Computed values

When As on the Si site in zinc silicate-V (1 in 4) is calculated with PBEsol (remark: doubtful: the moment doesn't fit the electron count, so bands are partly filled on this k-mesh), the net magnetic moment of the simulation cell (spin only) is 0.847 Bohr magnetons and the maximum site-projected spin moment is 0.176 Bohr magnetons. We ran GAM on a two-dimensional structure of VPt3S3Se5 (space group Cm, monoclinic) (2 layers) (remark: doubtful) and found that its electron affinity is 5.05 eV. When a (0001)-oriented Mn3Co surface (space group P63/mmc, hexagonal) (3.9 Å film) is calculated with LDA, the N(E) within ~0.2 eV of E_F is 1.500 states/eV per atom. We ran N12-SX on the (11-20) surface of KN3 (space group R-3m) (10.3 Å film) and found that its theoretical minimum direct energy gap is 4.550 eV. When Ge on the Al site in NiAs-type aluminum phosphide (1 in 36) is calculated with r2SCAN+D3(BJ) (remark: doubtful), the N(E) within ~0.4 eV of E_F is 0.168 states/eV per atom. When Zr substituting for Ta (site 2 of 2) in SrTa4O11 (space group P6322) (1 in 8) is calculated with r²SCAN, the theoretical width of the largest electronic gap close to E_F is 3.188 eV and the theoretical highest occupied to lowest unoccupied eigenvalue gap is 0.554 eV. We ran r²SCAN on S on the F site (site 2 of 3) in K2CrOF5 (space group Cmcm, orthorhombic) (5% S) and found that its net magnetic moment of the simulation cell (spin only) is 5 Bohr magnetons and its maximum site-projected spin moment is 2.326 Bohr magnetons. We ran PET-MAD-S 1.6+D3(BJ) (machine-learned potential) on a (100)-oriented ordered Cd0.6Hg0.4S0.8Se0.2 surface (space group I-4m2, tetragonal) (8.3 Å film) and found that its γ_surf is 0.46 J m-2. In experiments on GaAs (F-43m), the ionisation energy is 5.23 eV ((100) face, c(4x4) reconstructed surface, UPS). When the (100) surface of GaAs (space group P42/mnm) (10.4 Å film) is calculated with HSEsol, the ionization potential (IP) is 5.52 eV. We ran PBEsol+D3(BJ) on a (10-10)-oriented CaSb surface (space group P63/mmc, hexagonal) (16.4 Å film) and found that its theoretical VBM–CBM gap is 0.00 eV. When a neutral Ga vacancy defect in TiAu2Ga (space group P4/mmm, tetragonal) (32-atom cell, from the pure elements) is calculated with PET-OMat-S (machine-learned potential), the defect formation energy is 0.21 eV. We ran SevenNet-l3i5 (machine-learned potential) on the (010) surface of Hf3BSe3 (space group P21/m) (5.3 Å film) and found that its γ_surf is 1.23 J m-2.